First-principles data

Calculations on K2Mo3S13 (P31m) with vdW-DF3-opt2 yield a theoretical density of 2.70 g/cm3 and an E_hull (compound itself excluded from the hull) of 120 meV per atom.
Experimentally, CuCl2 (phase not stated) has a density of 3.4 g/cm³ (monoclinic crystals). With HSE06+D3, we obtain for CuCl2 (Pnnm) a calculated minimum vertical gap between the valence and conduction bands of 2.92 eV, a theoretical density of 3.51 g/cm3 and an E_hull (compound itself excluded from the hull) of 7 meV per atom.